Within DFT (PBEsol), Ba2SnTiO6 (space group Amm2, no. 38) (+3% strain applied along the [010] axis) is found to have a lattice constant a of 7.989 Å, a lattice constant b of 5.964 Å, a lattice constant c of 5.809 Å, a density of 6.446 g/cm³, a mean distance to the nearest neighbour of 2.125 Å and a shortest distance from Ba to its first shell of neighbours of 2.802 Å.

Within DFT (PBEsol), Li2CdSiSe4 (space group I-4, no. 82) ((001) plane strained biaxially by -1.2%) is found to have a lattice constant a of 5.840 Å, a lattice constant c of 11.15 Å, a density of 4.105 g/cm³, a mean distance to the nearest neighbour of 2.391 Å, a shortest distance from Se to its first shell of neighbours of 2.285 Å and a longest distance from Se to its first shell of neighbours of 2.621 Å.